{"compound": "δ′-Ti2N", "space_group": "I41/amd", "system": "C substituting for N, 1 in 10", "method": "DFT (r2SCAN)", "electronic DOS in a window of about ±0.4 eV centered on the Fermi energy [states/eV per atom]": 0.454}
{"compound": "HfCoNiSi2", "space_group": "C2/m", "system": "(010) surface, 7.4 Å film", "method": "DFT (r2SCAN)", "E_vac − E_F [eV]": 4.70}